DFT results

According to WC, In1 S2 Y1 in R-3m has a CBM effective mass of 1.20 m₀. At the r2SCAN level, CaLaNO in R3m shows a CBM effective mass of 0.63 m₀.